PET-MAD-S 1.6 (machine-learned potential) run on AcNaTe2(11-20) (R-3m), 4.7 Å thick film finished: surface energy σ = 0.51 J/m²
DFT (r2SCAN) run on CdK4Cl6 (R-3c), neutral Cd-on-K antisite (Cd(K)) (8-fold site), vs. pure elements, 44 atoms/cell finished: defect formation energy = 3.83 eV
DFT-PBEsol run on Sn2AuPtSr, (100)-oriented slab, thickness: approx. 9 Å, indexing: ordered cell, substitution: Ge for outermost Sn finished: average nearest-neighbour interatomic distance = 2.717 Å, distance between the outermost atomic planes = 7.289 Å, separation between a replacement atom and the closest atom in the rest of the thin film = 2.444 Å
DFT (r2SCAN) run on CuRh3Y2 (R-3m), Au-for-Cu substitution (Au(Cu)), on 1 of 4 sublattice sites finished: substitution energy E_sub = -0.36 eV
DFT (r2SCAN) run on Hf5Te4 (I4/m), I substituting for Te, 1 in 12 finished: DOS within ~0.4 eV of E_F = 0.524 states/eV per atom
DFT-PBEsol run on RhAl6Ge2 (P31m), neutral Al vacancy (11-fold site), 54-atom cell, from the pure elements (remark: doubtful) finished: defect formation energy = 0.66 eV
BEEF-vdW run on W2S3Te (P2/m) finished: calculated band gap E_g = 0.96 eV
HISS run on Cd4MgSe2Te3(010) (Cm), 6.7 Å thick film finished: calculated band gap E_g = 2.75 eV
SevenNet-0 (machine-learned potential) run on α-AuTi, Ge-for-Ti substitution (Ge(Ti)), on 1 of 16 sublattice sites finished: substitution energy E_sub = 0.76 eV
DFT-PBEsol run on Ge2STe(010) (P21/m), 4.0 Å thick film finished: surface energy σ = 0.22 J/m²
rev-vdW-DF2 run on Bi5SbS9 (Cm) finished: electron band mass = 0.20 mₑ
hybrid DFT (HSE06) run on Pt3PdCo8Ni4 (P3m1) finished: calculated band gap E_g = 0.00 eV
r²SCAN+D3(BJ)-ATM run on Ga2Al3N4P (I-4m2), C substituting for N (next to 4 Al), 1 in 20 finished: substitution energy E_sub = 3.14 eV
hybrid DFT (HSE06) run on SnGaMgN3 (Cc), neutral Sn vacancy defect (Vac(Sn)), vs. pure elements, 36 atoms/cell finished: defect formation energy = 7.62 eV
vdW-DF3-opt2 run on GaHf2N (R3m), neutral Ga-on-Hf antisite (Ga(Hf)) (site 1 of 2), 28-atom simulation cell finished: DOS within ~0.4 eV of E_F = 0.353 states/eV per atom
hybrid DFT (HSE06) run on Y2Nb2C3 (P-1), neutral C vacancy (next to 2 Nb), 35-atom cell, from the pure elements (remark: doubtful: it includes the strain energy of another functional's geometry) finished: defect formation energy = 1.73 eV